Simulation summary

[r2SCAN meta-GGA] Ti₆NbAl₅ intermetallic (P2/m, no. 10): cell parameter a = 4.748 Å, unit-cell edge length b = 5.939 Å, cell parameter along the c axis = 6.994 Å, D_calc = 4.367 g cm⁻³, average nearest-neighbor distance ⟨dNN⟩ = 2.778 Å, lattice parameter β (conventional cell) = 96.68 °
[HSE06 hybrid DFT] ordered Mg₀.₅Cd₀.₅S (P3m1, no. 156), biaxially strained by +2% in the (101̄0) plane, cell otherwise fixed: average nearest-neighbor distance ⟨dNN⟩ = 2.512 Å, shortest Mg–X distance (X in the first shell) = 2.494 Å, longest center-to-vertex distance in the Mg coordination polyhedron = 2.512 Å
[PET-OMat-S (machine-learned potential)] NiCo₂Ge₂ (nickel cobalt germanide) (Pmma, no. 51): VRH shear modulus G = 85.70 GPa, isotropic Young's modulus in the Voigt–Reuss–Hill (VRH) scheme = 220.6 GPa, VRH Poisson's ratio = 0.287, polycrystalline longitudinal sound velocity = 5.832 km/s, polycrystalline shear wave velocity = 3.187 km/s, Debye temperature from elastic constants = 453.9 K
[HSE06 hybrid DFT] Gd2BiO2 (I4/mmm), +1% biaxial strain in the (001) plane: net magnetic moment μ = 2.8 μB/atom
[EAM (force field)] CoCu₆ intermetallic (R3̄, no. 148): mean atomic volume = 12 Å³ per atom
[GGA-PBEsol] NaScS₂ (sodium scandium sulfide) (R3̄m, no. 166), under uniaxial strain of +3% in the [112̄0] direction: static εr = 16
[r2SCAN meta-GGA] SrLu2HfO6 (R-3), -2% biaxial strain in the (0001) plane: mean atomic volume = 15 Å³ per atom
[rev-vdW-DF2] AuAgBr₅ (gold silver bromide) (C2/m, no. 12), +0.8% biaxial strain parallel to (100): electronic DOS in a window of about ±0.2 eV centered on the Fermi energy = 0.451 states/eV per atom, energy difference ΔE with respect to the unstrained lattice = 0.583 meV atom⁻¹, mean biaxial stress (tension positive) = 0.383 GPa
[HSE06 hybrid DFT] InSc₂Al₄N₇ (indium scandium aluminum nitride) (R3m, no. 160), -1% biaxial strain parallel to (0001): calculated minimum direct band gap = 2.646 eV
[PET-OMat-S (machine-learned potential)] Nb₃V₅Pt intermetallic (Imm2, no. 44): B0 = 185 GPa
[SevenNet-l3i5 (machine-learned potential)] In₇PBi₄Sb₂ (R3m, no. 160): elastic stiffness coefficient c44 = 10.80 GPa, VRH Poisson's ratio = 0.373, polycrystalline longitudinal sound velocity = 2.967 km/s, polycrystalline shear wave velocity = 1.336 km/s, Debye temperature from elastic constants = 134.2 K
[rev-vdW-DF2] TiPtO4 (Cmmm): mean atomic volume = 11 Å³ per atom
[vdW-DF-cx] Fe₂Co₃Ga intermetallic (Cmmm, no. 65): electronic DOS in a window of about ±0.2 eV centered on the Fermi energy = 0.514 states/eV per atom, electron spin polarization in an energy window around EF = -20.95 %, maximum site-projected spin moment = 2.698 μB
[GGA-PBEsol] MgNiC2O6 (R-3): net magnetic moment μ = 0.2 μB/atom
[r2SCAN meta-GGA] Li₆UO₆ (lithium uranium oxide) (R3̄m, no. 166), under uniaxial strain of +2% in the [11̄00] direction: mean transverse strain ε_trans = -0.580 %
[r2SCAN meta-GGA] Mn₃Fe₂Ni intermetallic (P3m1, no. 156): B0 = 102 GPa
[MS2] LiNbS₂ (lithium niobium sulfide) (P6̄m2, no. 187): calculated VBM–CBM gap = 0.6 eV
[HSE06 hybrid DFT] SiO₂ (P2₁, no. 4) (remark: doubtful): hole effective mass (harmonic mean over directions) = 2.136 m₀
[GGA-PBEsol] Hg₅ZnS₂Te₄ (P3m1, no. 156), under uniaxial strain of -1% in the [11̄00] direction: calculated VBM–CBM gap = 0.0 eV
[r2SCAN meta-GGA] ScAgZn6 (P4/mmm): mean atomic volume = 16 Å³ per atom
[PET-MAD-S 1.6 (machine-learned potential)] ScTaRuIn (P4mm): elastic stiffness coefficient c44 = 49.28 GPa, VRH Poisson's ratio = 0.280, polycrystalline longitudinal sound velocity = 4.285 km/s, polycrystalline shear wave velocity = 2.370 km/s, Debye temperature from elastic constants = 295.8 K
[QSGW] AgGaS2 (P3m1), +3% uniaxial strain along [11-20]: calculated minimum direct band gap = 2.289 eV [experiment: unstrained AgGaS2 (chalcopyrite, I-42d): band gap 2.73 eV (300 K)]
[GGA-PBEsol] β-Cr₂N, under uniaxial strain of -1.6% in the [0001] direction: electronic DOS in a window of about ±0.2 eV centered on the Fermi energy = 0.998 states/eV per atom, energy difference ΔE with respect to the unstrained lattice = 1.897 meV atom⁻¹, σ_uniaxial (tensile > 0) = -4.208 GPa
[MS-PBEl] Nb₆C (niobium carbide) (P3̄1m, no. 162), cell parameters taken from Zr₆C: electronic DOS in a window of about ±0.2 eV centered on the Fermi energy = 1.212 states/eV per atom
[GGA-PBEsol] Cd₃Sn₃S₄Se₂ (C2/m, no. 12): heat of formation = -0.5 eV per atom
[PET-MAD-S 1.6 (machine-learned potential)] NaTaF6 (P42/mcm): elastic stiffness coefficient c44 = 0.46 GPa, VRH Poisson's ratio = 0.436
[SevenNet-l3i5 (machine-learned potential)] Pd₂AuIn₄ intermetallic (C2/m, no. 12): mean atomic volume = 22 Å³ per atom
[B3LYP] CsBaP (cesium barium phosphide) (P4/nmm, no. 129): calculated minimum direct band gap = 2.051 eV
[GGA-PBEsol] Sc₂RuNi intermetallic (P4/mmm, no. 123): frequency of the lowest Γ-point optical mode (negative values denote imaginary frequencies) = 143.3 cm-1
[GGA-PBEsol] Mg2Ti4CN (P-3m1): mean atomic volume = 15 Å³ per atom
[MS1] VGaF₃ (vanadium gallium fluoride) (Pm3̄m, no. 221): calculated VBM–CBM gap = 0.4 eV
[MS-PBEl] TiVSn₂S₈ (titanium vanadium tin sulfide) (P2/m, no. 10), +2% biaxial strain parallel to (001) (remark: doubtful: the cells may be in different spin or electronic states, so their differences needn't come from the stated change): electronic DOS in a window of about ±0.4 eV centered on the Fermi energy = 0.221 states/eV per atom, electron spin polarization in an energy window around EF = 54.13 %